DFT results

Crystal, Space group, Functional, Calculated band gap [eV]
ordered Ba0.875Sr0.125TiO3, R3m, HSE06 hybrid DFT, 3.77
CaCu2Zn3, P6/mmm, r2SCAN meta-GGA, 0.00
KNO, P-1, HSE06 hybrid DFT, 3.94
potassium carbodiimide, P21, HSE06 hybrid DFT, 4.35
B2CsNbO6, Cm, r2SCAN meta-GGA, 3.80
Be2O3Rb2, P21/c, HSE06 hybrid DFT, 4.91
Cl6SeTl2, Fm-3m, G0W0 with spin-orbit coupling, 3.79
GeN4SiTh, I-4, r2SCAN meta-GGA, 3.44